DFT results

Within DFT (r2SCAN), Ni4O8Sr [R-3m, #166] is found to have a computed smallest direct gap of 0.24 eV.
Within r2SCAN+rVV10, Bi2InNa3 [P21/c, #14] is found to have a ρ of 5.61 g/cm³, a formation energy with respect to competing phases of -49 meV atom⁻¹, a cohesive energy per atom of 2.28 eV atom⁻¹ and a density of states at the Fermi energy of 0.00 per eV per atom.
Ge(TeO3)2 [P21/c] was studied in HSE06+D3, where its computed smallest direct gap equals 5.43 eV, its computed band gap in the presence of spin-orbit coupling equals 5.23 eV, its ρ equals 5.39 g/cm³ and its formation energy with respect to competing phases equals 14 meV atom⁻¹.
PdSiTi [Pnma, #62] was studied in DFT (r2SCAN), where its ρ equals 6.87 g/cm³, its formation energy with respect to competing phases equals -92 meV atom⁻¹, its cohesive energy per atom equals 5.35 eV atom⁻¹ and its density of states at the Fermi energy equals 0.13 per eV per atom.
CLu4Pb2 [I4/mmm, #139] was studied in DFT (r2SCAN), where its γ (most stable face and termination) equals 0.64 J/m2 and its work function ϕ of the energetically favoured termination of the easiest-to-form crystal face equals 3.48 eV.
Within DFT-PBEsol, Cu3Au-type Pd3Sn is found to have a G of 66 GPa and a modulus of elasticity in tension of 176 GPa.
Within DFT (r2SCAN), the (112) surface of W2Si [I4/mcm] is found to have an E_vac − EF of 4.29 eV.
RbAsH2 [Pmmn] was studied in r2SCAN+rVV10, where its net spin moment equals 0.00 μB/atom.